DFT results

At the the study of doping limits (r2SCAN+rVV10, against HSE06's band edges) level, InGeSe (space group R3̄m, no. 166) shows an n-type doping limit below the CBM of -0.65 eV and a p-type doping limit above the VBM of -0.57 eV.
At the PET-MAD, anharmonic (SCPH), on a structure that the potential relaxed and DFT didn't level, tungsten dinitride (space group P6₄22, no. 181) (temperature: 300) shows a MLIP-based SCPH lowest static phonon frequency of the superlattice at 300 K of -27 cm^-1, a static-limit frequency of the lowest-lying mode that doubles the unit cell, from SCPH at 300 K with a machine-learned force field of -27 cm^-1, a degree of anharmonicity at 300 K with zero-point vibrations included (SCPH, ML potential) of 0.28, a dynamical stabilization temperature (SCPH, machine-learned potential) of 640 K and an anharmonicity score at 300 K for classical nuclei from SCPH with an ML potential of 0.30.
According to DFT (r2SCAN), FeV(221) surface (space group Pm3̄m, no. 221) has a γ_surf of 2.73 J m-2.
At the DFT (r2SCAN) level, Co2Al9 (space group P21/c) shows a density of 3.71 g/cm3, an energy relative to the most stable decomposition products of -17 meV atom⁻¹, a cohesive energy of 4.08 eV atom⁻¹ and a density of states at the Fermi level of 0.23 per eV per atom. When Co2Al9 (P21/c) is measured, the density is 3.67 g/cm³ (monoclinic) and the cohesive energy is 3.88 eV per atom (monoclinic, derived from measured formation enthalpy and elemental cohesive energies).
According to GW (G0W0@HSE06), monocalcium gallate (space group P2₁/c, no. 14) (start: HSE06) has a calculated band gap of 6.29 eV.
According to the study of adsorption in BEEF-vdW (on RPBE's structures), the (0001) surface of Ta3V7Si6 (space group P-62m) has a σ(E_ads) of CO from the BEEF-vdW ensemble of 0.17 eV.
At the DFT (r2SCAN) level, TaHfSi(011) surface (space group Fmmm, no. 69) shows a γ_surf of 2.49 J m-2.
According to r2SCAN+rVV10, Hg₂TeI₃(102̄) surface (space group P2₁/c, no. 14) has a semi-local DFT electron affinity (EA) of 4.46 eV and an E_vac − E_VBM (semilocal DFT) of 6.47 eV.
At the r2SCAN0 level, α-bismuth orthotantalate shows a formation energy of -2.42 eV atom⁻¹.
According to DFT (r2SCAN), calcium carbodiimide (space group R3̄m, no. 166) has a depth of the hole polaron level of 0.87 eV and a self-trapping energy of the hole polaron of 0.16 eV.
According to DFT (r2SCAN), Zn₃CdSe₄ (space group P4̄3m, no. 215) has a K0 of 61 GPa.
According to r2SCAN+rVV10, InSbTe₃ (space group P2₁/m, no. 11) has a density of 6.39 g/cm3, an energy relative to the most stable decomposition products of 16 meV atom⁻¹, a cohesive energy of 2.85 eV atom⁻¹ and a density of states at the Fermi level of 0.04 per eV per atom.
At the DFT (r2SCAN) level, iron ditelluride (space group Pa3̄, no. 205) shows a density of 6.97 g/cm3, an energy relative to the most stable decomposition products of 47 meV atom⁻¹, a cohesive energy of 3.11 eV atom⁻¹ and a density of states at the Fermi level of 0.46 per eV per atom. When FeTe2 (Pnnm) is measured, the cohesive energy is 3.02 eV per atom (atomization enthalpy at 298 K, from formation enthalpy). When FeTe2 (frohbergite, Pnnm) is measured, the density is 8.094 g/cm³ (X-ray).
According to DFT (r2SCAN), PbZn₁₅Ge₁₆As₈P₂₄(112̄) surface (space group P1, no. 1) (remark: may be polar) has a γ_surf of 0.79 J m-2.
At the r2SCAN+rVV10 level, GePN₃ (space group P2₁, no. 4) shows a density of 4.09 g/cm3, an energy relative to the most stable decomposition products of 19 meV atom⁻¹ and a cohesive energy of 4.73 eV atom⁻¹.
According to r2SCAN+rVV10, the (102) surface of Ga4SnSb2Te (space group I-42m) has a γ_surf of 0.67 J m-2.